First-principles data

## amorphous 4:1:1 indium-gallium-zinc oxide, In atom (bonded to 6 O; 2.35 Å from the defect) at an O vacancy holding one H (charge -1; as H on metal; the missing O was bonded to 2 In and 2 Ga; nearest metals Ga at 1.8 Å, Ga at 2.2 Å, In at 2.3 Å, In at 2.3 Å and Ga at 3.4 Å)
DFT (r2SCAN) results
remark: such values missed their lab check, which had only other elements; a learned potential made the glass; the structure isn't a minimum in HSE06; it may ionize in a larger cell; metals trap two of the electrons, and in HSE06 such forms are almost never as stable as charge +1
¹¹⁵In quadrupolar coupling constant C_Q: -70 MHz
electric-field-gradient (EFG) asymmetry η: 0.19